DFT results

| Formula | Symmetry | Case | Theory | Remark | Result |
|---|---|---|---|---|---|
| Si2N2O | Cmc21 | Ti on Si's site, charge -2, spin 1, about C1 symmetry, nucleus: Si with 3 N at 1.64 to 1.75 Å and 1 O at 1.65 Å, 3.13 Å from the atom with the most spin | hybrid DFT (HSE06) | this charge is never the stable one; the ground state is unsure; the isotropic part lacks core polarization | weakest principal silicon-29 hyperfine coupling -15.1 MHz; ²⁹Si A-tensor principal component of second-largest magnitude -16.2 MHz; largest-magnitude principal value of the ²⁹Si hyperfine tensor -17.2 MHz |
| GaN with Si3N4 films on its polar faces | - | N atom (bonded to 3 Si at 1.72 to 1.79 Å; 5.7 Å into the amorphous Si3N4 from the interface at the Ga face (0001) of GaN) in a stack | r2SCAN ΔSCF on HSE06 geometries | atoms' shifts narrowly missed their lab check; one small model of the interface; includes this model's interface dipole | N 1s core-electron binding energy shift (ΔCEBE), with the GaN interior average set to zero 0.36 eV |
| hydrogenated amorphous SiCN with 39 atomic percent hydrogen (simulated as Si36N22C28H54) | - | reaction Si-C + CH3OH → Si-OCH3 + H-C of one molecule with one Si-C bond, lowest among the bonds of this kind examined | r2SCAN on r2SCAN+rVV10 geometries | barely checked against measurements; the glass is a bond-switching model; probably about 0.2 eV too low, to judge by coupled cluster on molecules | reaction barrier measured from the free molecule and the empty glass 0.68 eV |
| copper (111) surface with adsorbed NH2 | - | A = 0.9 nm² | optB88-vdW//rev-vdW-DF2 | - | mean formation energy per adsorbate at 1.1 per nm², against NH3(g) and H2(g) 0.05 eV; mean formation energy per adsorbate at 4.4 per nm², against NH3(g) and H2(g) 0.03 eV; mean formation energy per adsorbate at 6.7 per nm², against NH3(g) and H2(g) 0.06 eV; mean formation energy per adsorbate at 8.9 per nm², against NH3(g) and H2(g) 0.04 eV; mean formation energy per adsorbate at 11.1 per nm², against NH3(g) and H2(g) 0.34 eV; mean formation energy per adsorbate at 13.3 per nm², against NH3(g) and H2(g) 0.51 eV |
| reaction Ti(N(CH3)2)2(NH3)* → Ti(N(CH3)2)(NH3)* + N(CH3)2* on N/Ti-terminated TiN(100) | - | - | RPBE//rev-vdW-DF2 | a lower path, on which other bonds change too, may exist | activation energy from the adsorbed reactant 1.63 eV |
| V2IrB2 | Pnnm | r2SCAN structure, axes c < a < b | PBEsol + Boltzmann transport with a constant mean free path | the same calculation in r2SCAN missed its lab check; a component's sign depends on the scattering that is assumed; so anisotropic that a polycrystal's value can lie far from the mean | low-field ordinary Hall constant at 295 K for a field applied along the a direction (positive if hole-like) -2.35 ×10⁻¹⁰ m³/C; ordinary Hall coefficient R0 at 295 K in a weak field parallel to b (negative for electron-like carriers) 0.462 ×10⁻¹⁰ m³/C; ordinary weak-field Hall coefficient at 295 K with the field along the c axis (negative for electron-like carriers) -0.015 ×10⁻¹⁰ m³/C; orientationally averaged weak-field ordinary Hall coefficient at 295 K -0.633 ×10⁻¹⁰ m³/C |
| elemental silicon | - | substitutional sulfur adjacent to substitutional tin, charge 0, atom: Sn with 3 Si at 2.53 Å and 1 S at 2.63 Å, part of the defect | HSE06 ΔSCF on r2SCAN geometries | such values missed their lab check, which had only other elements; one k-point can split like atoms by about 0.3 eV | Sn 3d core-level shift with respect to Sn_Si in the 0 charge state 0.42 eV |
| Ru(EtCp)2 adsorbed on 4H-SiC(0001), with one OH on each top Si atom | - | 1.02 intact molecules per nm² | rev-vdW-DF2//r2SCAN+rVV10 | not checked against measurements; an idealized termination | adsorption energy, negative when adsorption is favourable -0.66 eV |
| the Σ21 (111) twist grain boundary in fcc Rh | - | - | RPBE | the same calculation in r2SCAN missed its lab check | γGB 0.608 J m⁻² |
| regular network O atom close to the interface of amorphous HfO2 on amorphous In3GaZn2O8 | - | 1.2 Å into the amorphous HfO2 from interface 2, total charge +1, reaction: O-H → H on another O, sought towards the channel's middle | HISS | one path at one site in one model; not checked against measurements | forward reaction barrier 0.37 eV; barrier height for the reverse reaction 0.10 eV; reaction energy, ΔE 0.27 eV |
| Ta(NtBu)(NEt2)3 adsorbed on bare W(110) | - | 0.67 intact molecules per nm² | r2SCAN+rVV10 | - | slab deformation energy 0.69 eV; E_def(adsorbate) 3.48 eV; interaction energy (E_int) of the distorted fragments, adsorbate and surface -7.32 eV; ΔEc,nl on adsorption (nonlocal dispersion term) -2.02 eV |
| single Sb dopant replacing a host atom 4.6 Å under the Nb(110) surface | - | - | rev-vdW-DF2 | this method missed its lab check on pure metals | Sb-on-Nb defect formation energy E_f (chemical potentials: gas-phase SbH3 − 3/2 H2 for Sb, elemental solid for Nb) -2.30 eV |
| Σ67 (776)[1-10] symmetric tilt grain boundary in bcc Mo | - | - | r2SCAN + Landauer transport | this method missed its lab check; may not be converged | RA 0.779 fΩ m²; average electron reflection coefficient 48.5 %; Landauer G/A 0.6231 ×10¹⁵ S/m² |
| magnesium substituting for titanium at the 180-degree domain wall on (100) in tetragonal PbTiO3 | - | SrTiO3-clamped a and b axes, net charge -2 on the defect, crystal coordinates (0.5, 0.5, 0.5) in the non-polar parent cell, defect density on the wall 1 per 65 Å², wall moving as a whole flat front | PBEsol on r2SCAN+rVV10 geometries | not checked against measurements; uncorrected for its images' field, which can attract the wall | Ea for the wall step through the defect, easier direction 0.178 eV; migration barrier for the domain-wall step through the defect, harder direction 0.178 eV; overall energy barrier for the domain wall to pass the defect, easier direction 0.487 eV; overall energy barrier for the domain wall to pass the defect, harder direction 0.487 eV |
| solution-phase reaction H2O2 + SiF(OH)2(OSiH3) → SiF(OH)2(OOH) + SiH3(OH) (solvent: water) | - | 1 molar in pure water, molecules treated as undissociated, explicit solvent omitted | PBE0-D3(BJ)/SMD//B3LYP-D4 | checked against only a few measurements | ΔG_rxn at 25 °C 35.3 kJ/mol |
| underdense amorphous InGaZnO4 of density 5.53 g/cm³ | - | Ga atom (neighbours O at 1.84, 1.86, 1.87 and 1.89 Å; nearest metal Zn at 3.05 Å), no defects, quench #6 | LAK ΔSCF on r2SCAN geometries | not checked against measurements; a learned potential made the glass | Ga 2p core-level binding energy shift relative to the Ga average in the defect-free film 0.21 eV |
| outward diffusion of H at the Ni-terminated δ-Ni2Si(100) surface | - | axes b < a < c, 1.9 H atoms/nm², from its most stable site 2.15 to 4.3 Å deep to that up to 2.15 Å deep, no tunneling | r2SCAN+rVV10 + harmonic transition-state theory on rescaled rev-vdW-DF2 geometries and vibrations | not checked against measurements | base-10 logarithm of the rate constant in s⁻¹ at 200 °C 9.3; base-10 logarithm of the rate constant in s⁻¹ at 300 °C 9.9; base-10 logarithm of the rate constant in s⁻¹ at 400 °C 10.4 |
| the Σ25 (534)[11-2] symmetric tilt grain boundary in bcc Fe | - | - | DFT (r2SCAN) | r2SCAN probably overstates its magnetism | r_min(Fe–Fe) 2.29 angstrom |
| amorphous mixed oxide of indium, gallium and zinc in the atomic proportions 4:2:3 | - | O atom (bonded to 2 In and 2 Ga; 3.00 Å from the defect) at an O vacancy (charge 0; the missing O was bonded to 3 In and 1 Zn; nearest metals In at 1.9 Å, In at 2.2 Å, Zn at 2.3 Å, In at 2.3 Å and Zn at 3.2 Å) | DFT (r2SCAN) | not checked against measurements; a learned potential made the glass; it may ionize in a larger cell; with the core hole its sign may differ | initial-state chemical shift of the O 1s binding energy from its mean in the defect-free film -0.01 eV; O 1s BE shift (initial state only, same atom, defective minus pristine) 0.14 eV |
| the reaction Ti(CH3CH(CH3)O)(CH3C(CH3)O)* → Ti(CH3CH(CH3)O)* + CH3C(CH3)O* on Si-terminated C49-TiSi2(021) (axes a < c < b) | - | - | rev-vdW-DF2 | the surface itself rearranges | breaking Ti-O bond distance at the TS 2.58 angstrom; abs(ν_imag) at the TS, rigid slab 37 cm⁻¹; Q_ads^TS (Bader, net) -0.16 e; ZPE correction to Ea,fwd -0.03 eV |
| the reaction CH3CHCH2* → CH2CHCH2* + H* on Si-terminated NiSi2(111) | - | - | RPBE//rev-vdW-DF2 | - | activation energy from the adsorbed reactant 0.83 eV; apparent activation barrier, referenced to the gas-phase reactant 0.50 eV |
| Cu interstitial in a-Na2Si2O5 | - | EF = Eg/2 above the VBM | HSE06 on r2SCAN geometries | not checked against measurements; a learned potential made the glass | equilibrium charge state 1 e |
| tetragonal perovskite lead(II) titanate | - | zinc interstitial | hybrid DFT (HSE06) | a lower state may be missing; a further charge may be stable; this method missed its lab check | most positive stable charge 2 e; lowest stable charge state 0.00 e |
| Si in place of Hf at the head-to-tail 90° domain wall on (011) in polar orthorhombic (Pca21) HfO2 | - | a twin that exchanges b and c, by the operation (a,c,b), charge 0, defect at (0.5, 0.5, 0) of the non-polar parent's cell, one defect per 74 Å² of wall, wall moving with oxygen staying in its cation tetrahedron | PBEsol on r2SCAN+rVV10 geometries | not checked against measurements; the wall slides freely from some places; only estimated from the clean wall's barrier | overall energy barrier for the domain wall to pass the defect, easier direction 0.816 eV; overall energy barrier for the domain wall to pass the defect, harder direction 0.837 eV |
| freestanding Hf0.5Zr0.5O2 membrane with (001) faces and 8 cation layers, derived from the polar oIII polymorph (Pca2_1) | - | alternately stacked Hf and Zr planes, polar direction parallel to c, bare faces designated by the polarization of the bulk-truncated slab | LDA on r2SCAN+rVV10 geometries | not checked against measurements | energy of the parent bulk crystal relative to the bulk monoclinic (P21/c) phase 43.9 meV per cation |
| amorphous mixed oxide of indium, gallium and zinc in the atomic proportions 2:1:1 | - | O atom (bonded to 2 In and 2 Ga; 3.54 Å from the defect) at interstitial H (charge -1; as a hydroxyl; nearest metals Ga at 2.4 Å, Zn at 2.5 Å, In at 2.6 Å, Zn at 2.7 Å and Ga at 3.1 Å) | LAK on r2SCAN geometries | such values missed their lab check; a learned potential made the glass; metals trap two of the electrons, and in HSE06 such forms are almost never as stable as charge +1; includes a lasting rearrangement of the glass | ¹⁷O C_Q 2.02 MHz |
| helium–gold neutral-atom pair in isolation | - | pair energy minus the sum of the isolated-atom energies, lowest state found | scalar-relativistic CCSD(T) | not checked against measurements | interaction energy at a separation of 0.8 Å 51.74 eV; interaction energy at a separation of 0.9 Å 31.69 eV; interaction energy at a separation of 1 Å 19.56 eV; interaction energy at a separation of 1.1 Å 12.14 eV; interaction energy at a separation of 1.2 Å 7.622 eV; interaction energy at a separation of 1.3 Å 4.877 eV |
| wurtzite AlN | P63mc | interstitial Si, charge +4, no free-carrier scattering, averaged over directions | HSE06 (partly with r2SCAN force constants) + T-matrix and Boltzmann transport | the same calculation in r2SCAN missed its lab check on dopants that give free carriers; the defect's scattering is probably a little low; rough, as an atom is too loosely held to be harmonic | defect concentration at which κ_latt(300 K) is 10% below its defect-free value 2.8e+18 cm⁻³; defect concentration at which κ_latt(300 K) is 50% below its defect-free value 3.6e+19 cm⁻³ |
| monoclinic Nb6C5 | - | r²SCAN geometry, c < a < b setting | r2SCAN + Boltzmann transport with a constant mean free path | not checked against measurements | relative resistivity change in a transverse magnetic field (orbital effect, averaged over three axes, B times mean free path of 100 T nm) 2.2 %; relative resistivity change in a transverse magnetic field (orbital effect, averaged over three axes, B times mean free path of 1000 T nm) 70 %; relative resistivity change from orbital motion in a longitudinal magnetic field, averaged over three axes at Bℓ = 100 T nm 0.95 %; relative resistivity change from orbital motion in a longitudinal magnetic field, averaged over three axes at Bℓ = 1000 T nm 20 % |
| amorphous mixed oxide of indium, gallium and zinc in the atomic proportions 1:1:2 | - | O atom (neighbours Ga at 1.83 Å (which has 4 O), Zn at 2.16 Å (5 O), Zn at 2.18 Å (5 O), In at 2.19 Å (5 O); 3.35 Å from the defect) at an O vacancy (charge +2; the missing O was bonded to 2 In and 2 Zn; nearest metals Zn at 1.7 Å, In at 2.6 Å, Ga at 3.0 Å, Zn at 3.1 Å and Zn at 3.2 Å) | r2SCAN with a full core hole | such values missed their lab check; a learned potential made the glass; includes a lasting rearrangement of the glass | defect-induced shift of the same atom's O K-edge onset -0.37 eV; O K-edge XANES centroid shift (same atom, with defect minus without) 0.11 eV |
| amorphous InZnO_x (In/Zn = 1/5) | - | O atom (bonded to 1 In and 3 Zn; 3.03 Å from the defect) at interstitial H (charge -1; as a hydroxyl; nearest metals In at 2.3 Å, Zn at 2.4 Å, Zn at 2.5 Å, Zn at 2.5 Å and Zn at 2.6 Å) | LAK on r2SCAN geometries | such values missed their lab check; a learned potential made the glass; metals trap two of the electrons, and in HSE06 such forms are almost never as stable as charge +1 | ¹⁷O C_Q -1.46 MHz |
| the aqueous cleavage of the Si-O bond of Si(OH)3-OGa(OH)2(H2O) (a cluster model of a silicate of Ga) by acid hydrolysis with H3O⁺ | - | 3 further explicit waters, etchant at 1 mol/L, associative path | PBE0-D3(BJ)/SMD//B3LYP-D4 | this method missed its lab check; the metal has fewer neighbors than in many solids, so may react far more easily than its film; the metal may hold too few waters; forms with a further bridge, which can be much lower, were left out | Δ‡G at 25 °C (greatest increase from the reactants or any preceding local minimum) 62.0 kJ/mol; log10 of the per-bond transition state theory rate in s⁻¹ at 25 °C in 1 M etchant 1.9 |